Task: estimate the GGA-PBE result for a two-dimensional (2D) nanosheet of ordered BiSbTe0.5Se2.5.
Answer: mixing energy relative to isostructural BiSbTe3 and BiSbSe3 sheets 19.10 meV per atom

Q: What does PET-OMat-S (machine-learned potential) give for a two-dimensional (2D) nanosheet of ordered BiSbTe2.5Se0.5?
A: The mixing energy relative to isostructural BiSbTe3 and BiSbSe3 sheets is 5.441 meV per atom.

Q: What does PBE+D3(BJ) give for a two-dimensional (2D) nanosheet of BiSbTeSe2 (remark: doubtful: it includes the strain energy of another functional's geometry)?
A: The mixing energy relative to isostructural BiSbTe3 and BiSbSe3 sheets is 20.52 meV per atom.